{"compound": "homogeneous gas reaction in which CoCl2 oxidatively adds SiH2Cl2 to afford Co(SiH2Cl)Cl3", "method": "transition-state theory with Eckart tunneling on ωB97M-V//ωB97X-D3(BJ)", "remark": "this method missed its lab check on rates; needs a change of spin, so may be far slower; may be far slower at low pressure; a path in another spin may be far faster", "log10 of the rate constant in cm³ molecule⁻¹ s⁻¹ (100 °C, sextet path, high-pressure limit)": -69.9, "log10 of the rate constant in cm³ molecule⁻¹ s⁻¹ (200 °C, sextet path, high-pressure limit)": -57.9, "log10 of the rate constant in cm³ molecule⁻¹ s⁻¹ (300 °C, sextet path, high-pressure limit)": -50.0, "log10 of the rate constant in cm³ molecule⁻¹ s⁻¹ (400 °C, sextet path, high-pressure limit)": -44.5}
{"compound": "ligand redistribution WH3Cl3(g) + SiH4(g) → WH4Cl2(g) + SiH3Cl(g)", "method": "transition-state theory with Eckart tunneling on r2SCAN-D4//ωB97X-D3(BJ)", "remark": "not checked against measurements", "log10 of the bimolecular rate constant in cm³/(molecule·s) at 100 °C (high-pressure limit)": -22.5, "log10 of the bimolecular rate constant in cm³/(molecule·s) at 200 °C (high-pressure limit)": -20.5, "log10 of the bimolecular rate constant in cm³/(molecule·s) at 300 °C (high-pressure limit)": -19.2, "log10 of the bimolecular rate constant in cm³/(molecule·s) at 400 °C (high-pressure limit)": -18.3}
{"compound": "gas-phase ligand exchange Ru(Me-amd)2(CO)2 + AlCl3 → Ru(Me-amd)Cl(CO)2 + Al(Me-amd)Cl2", "system": "Me-amd: N,N'-dimethylacetamidinate", "method": "transition-state theory with Eckart tunneling on PW6B95-D3(BJ)//ωB97X-D3(BJ)", "remark": "not checked against measurements; in ωB97M-V at 300 °C it's limited by collisions, so only an upper bound; overstated, as the saddle lies below the reactants; the pair may be trapped as a complex", "log10 of the bimolecular rate constant in cm³/(molecule·s) at 100 °C (high-pressure limit)": -9.6, "log10 of the bimolecular rate constant in cm³/(molecule·s) at 200 °C (high-pressure limit)": -9.6, "log10 of the bimolecular rate constant in cm³/(molecule·s) at 300 °C (high-pressure limit)": -9.6, "log10 of the bimolecular rate constant in cm³/(molecule·s) at 400 °C (high-pressure limit)": -9.5}
{"compound": "gas-phase abstraction Al(CH3CH(CH3)O)(CH3)2 + Cl → Al(CH3CH(CH3)O)(CH2)(CH3) + HCl", "method": "transition-state theory with Eckart tunneling on ωB97M-V//ωB97X-D3(BJ)", "remark": "overstated, as the saddle lies below the reactants; the pair may be trapped as a complex", "log10 of the bimolecular rate constant in cm³/(molecule·s) at 100 °C (high-pressure limit)": -9.5, "log10 of the bimolecular rate constant in cm³/(molecule·s) at 200 °C (high-pressure limit)": -9.8, "log10 of the bimolecular rate constant in cm³/(molecule·s) at 300 °C (high-pressure limit)": -10.1, "log10 of the bimolecular rate constant in cm³/(molecule·s) at 400 °C (high-pressure limit)": -10.4}
{"compound": "the gas-phase protolysis Rh(MeCp)(chd) + N2H4 → Rh(NH2NH)(chd) + MeCpH", "system": "MeCpH: 1-methylcyclopentadiene, chd: 1,3-cyclohexadiene", "method": "transition-state theory with Eckart tunneling on PBE0-D3(BJ)//ωB97X-D3(BJ)", "remark": "the same calculation in ωB97M-V missed its lab check on rates", "log10 of the bimolecular rate constant in cm³/(molecule·s) at 100 °C (high-pressure limit)": -34.3, "log10 of the bimolecular rate constant in cm³/(molecule·s) at 200 °C (high-pressure limit)": -30.1, "log10 of the bimolecular rate constant in cm³/(molecule·s) at 300 °C (high-pressure limit)": -27.4, "log10 of the bimolecular rate constant in cm³/(molecule·s) at 400 °C (high-pressure limit)": -25.4}
{"compound": "gas-phase abstraction Co(Me-amd)2 + CH3 → Co(CH3NC(CH2)NCH3)(Me-amd) + CH4", "system": "Me-amd: N,N'-dimethylacetamidinate", "method": "transition-state theory with Eckart tunneling on ωB97M-V//ωB97X-D3(BJ)", "remark": "not checked against measurements", "log10 of the bimolecular rate constant in cm³/(molecule·s) at 100 °C (high-pressure limit)": -18.4, "log10 of the bimolecular rate constant in cm³/(molecule·s) at 200 °C (high-pressure limit)": -17.4, "log10 of the bimolecular rate constant in cm³/(molecule·s) at 300 °C (high-pressure limit)": -16.6, "log10 of the bimolecular rate constant in cm³/(molecule·s) at 400 °C (high-pressure limit)": -16.0}
{"compound": "gas-phase formation of Zr(CH3CH2O)Cl3 and HCl from ZrCl4 and CH3CH2OH by protonolysis", "method": "transition-state theory with Eckart tunneling on PW6B95-D3(BJ)//ωB97X-D3(BJ)", "remark": "the same calculation in ωB97M-V missed its lab check on rates", "log10 of the bimolecular rate constant in cm³/(molecule·s) at 100 °C (high-pressure limit)": -14.5, "log10 of the bimolecular rate constant in cm³/(molecule·s) at 200 °C (high-pressure limit)": -14.5, "log10 of the bimolecular rate constant in cm³/(molecule·s) at 300 °C (high-pressure limit)": -14.4, "log10 of the bimolecular rate constant in cm³/(molecule·s) at 400 °C (high-pressure limit)": -14.3}
{"compound": "gas-phase ligand exchange Ru(dmpd)2 + AlCl3 → Ru(dmpd)Cl + Al(dmpd)Cl2", "system": "dmpd: 2,4-dimethylpentadienyl", "method": "transition-state theory with Eckart tunneling on r2SCAN-D4//ωB97X-D3(BJ)", "remark": "not checked against measurements; in ωB97M-V at 300 °C it's limited by the products' separation, so only an upper bound; overstated, as the saddle lies below the reactants", "log10 of the bimolecular rate constant in cm³/(molecule·s) at 100 °C (high-pressure limit)": -24.0, "log10 of the bimolecular rate constant in cm³/(molecule·s) at 200 °C (high-pressure limit)": -20.5, "log10 of the bimolecular rate constant in cm³/(molecule·s) at 300 °C (high-pressure limit)": -18.2, "log10 of the bimolecular rate constant in cm³/(molecule·s) at 400 °C (high-pressure limit)": -16.6}
{"compound": "gas-phase formation of MoO(NH2)3Cl and HCl from MoO(NH2)2Cl2 and NH3 by protonolysis", "method": "transition-state theory with Eckart tunneling on r2SCAN-D4//ωB97X-D3(BJ)", "remark": "the same calculation in ωB97M-V missed its lab check on rates; a lower saddle may exist", "log10 of the bimolecular rate constant in cm³/(molecule·s) at 100 °C (high-pressure limit)": -19.7, "log10 of the bimolecular rate constant in cm³/(molecule·s) at 200 °C (high-pressure limit)": -18.4, "log10 of the bimolecular rate constant in cm³/(molecule·s) at 300 °C (high-pressure limit)": -17.6, "log10 of the bimolecular rate constant in cm³/(molecule·s) at 400 °C (high-pressure limit)": -17.0}
{"compound": "gas-phase formation of Ti(NH2)3I and HI from Ti(NH2)2I2 and NH3 by protonolysis", "method": "transition-state theory with Eckart tunneling on r2SCAN-D4//ωB97X-D3(BJ)", "remark": "the same calculation in ωB97M-V missed its lab check on rates", "log10 of the bimolecular rate constant in cm³/(molecule·s) at 100 °C (high-pressure limit)": -19.9, "log10 of the bimolecular rate constant in cm³/(molecule·s) at 200 °C (high-pressure limit)": -18.3, "log10 of the bimolecular rate constant in cm³/(molecule·s) at 300 °C (high-pressure limit)": -17.4, "log10 of the bimolecular rate constant in cm³/(molecule·s) at 400 °C (high-pressure limit)": -16.7}
{"compound": "gas-phase ligand exchange CpIr(COD) + CH3OH → Ir(CH3O)(COD) + CpH", "system": "cod: 1,5-cyclooctadiene", "method": "transition-state theory with Eckart tunneling on r2SCAN-D4//ωB97X-D3(BJ)", "remark": "the same calculation in ωB97M-V missed its lab check on rates", "log10 of the bimolecular rate constant in cm³/(molecule·s) at 100 °C (high-pressure limit)": -31.6, "log10 of the bimolecular rate constant in cm³/(molecule·s) at 200 °C (high-pressure limit)": -26.7, "log10 of the bimolecular rate constant in cm³/(molecule·s) at 300 °C (high-pressure limit)": -23.5, "log10 of the bimolecular rate constant in cm³/(molecule·s) at 400 °C (high-pressure limit)": -21.4}
{"compound": "the gas-phase ligand exchange WCl5 + GeH4 → WHCl4 + GeH3Cl", "method": "transition-state theory with Eckart tunneling on r2SCAN-D4//ωB97X-D3(BJ)", "remark": "not checked against measurements; strong spin-orbit coupling is left out", "log10 of the bimolecular rate constant in cm³/(molecule·s) at 100 °C (high-pressure limit)": -24.3, "log10 of the bimolecular rate constant in cm³/(molecule·s) at 200 °C (high-pressure limit)": -22.0, "log10 of the bimolecular rate constant in cm³/(molecule·s) at 300 °C (high-pressure limit)": -20.4, "log10 of the bimolecular rate constant in cm³/(molecule·s) at 400 °C (high-pressure limit)": -19.3}